First-principles data

Task: estimate the r2SCAN+rVV10 result for Al0.59Ge0.41O1.705 glass (remark: a learned potential made the glass).
Answer: Cahill-Pohl minimum thermal conductivity at 300 K 1.2 W/(m K), Cahill-Pohl minimum thermal conductivity at high temperature 1.4 W/(m K), longitudinal speed of sound 6.19 km/s and transverse speed of sound 3.48 km/s

Task: estimate the r2SCAN+rVV10 result for Hf0.42Ti0.31Ta0.27O2.135 glass (remark: a learned potential made the glass).
Answer: electronic dielectric constant 4.76 and static dielectric constant 21.8